Li2Cd2O3 (C2/m) by GW (G0W0 from r²SCAN) => computed electronic band gap 1.9 eV
CuF2 (Pmmn) by r²SCAN+rVV10 => ρ 4.93 g/cm3, E_compound − E_competing phases 77 meV/atom, cohesive energy 3.75 eV atom⁻¹; vs measured: CuF2 (P21/c): density 4.85 g/cm³, cohesive energy 3.55 eV per atom (heats of formation)
Mn2MgCa2As2O2 (I4/mmm) by r²SCAN => cell volume per atom 16 Å3/atom
NaTiF5 (P-1) by r²SCAN+rVV10 => bulk modulus B 22 GPa
Np2CaB6 (P6/mmm) by r²SCAN => ρ 8.92 g/cm3, E_compound − E_competing phases 166 meV/atom, cohesive energy 5.67 eV atom⁻¹, density of states at the Fermi level 0.52 per eV per atom
CsCuNpSe2S (Cmcm) by r²SCAN => ρ 6.11 g/cm3, E_compound − E_competing phases -3 meV/atom, cohesive energy 4.30 eV atom⁻¹
C3N3Cl9 (R3) by PBE+D3 => magnetic moment 0.0 μB/atom
TaSCl3 (P-1), compare: mixture by RPBE against the same mixture => RPBE energy relative to the mixture of competing phases -5 meV/atom
Pb2AgNa (Cmcm) by r²SCAN => computed electronic band gap 0.0 eV
HfBeN2 (I-42d) by r²SCAN+rVV10 => heat of formation -1.3 eV atom⁻¹
Na3Ni10O20 (P2/m) by r²SCAN+rVV10 => cell volume per atom 11 Å3/atom
Cu3Al2 (P-3m1) by r²SCAN => ρ 5.82 g/cm3, E_compound − E_competing phases 79 meV/atom, cohesive energy 3.93 eV atom⁻¹, density of states at the Fermi level 0.25 per eV per atom; vs measured: Cu3Al2 (δ): density 6.25 g/cm³
MoMn2F7 (C2) by r²SCAN => site magnetic moment (max.) 4.22 μB, saturation magnetization 0.00 T, ferromagnetic stabilization energy relative to the lowest competing magnetic order -26 meV per magnetic atom
Na6PdI8 (Fm-3m) by r²SCAN+rVV10 => ferromagnetic stabilization energy relative to the lowest competing magnetic order -19 meV per magnetic atom
AuCoSe2Br4 (P21) by r²SCAN+rVV10 => computed electronic band gap 0.6 eV
Fe4La3BaO12 (R32) by r²SCAN+U => ρ 6.60 g/cm3, E_compound − E_competing phases 15 meV/atom, density of states at the Fermi level 0.10 per eV per atom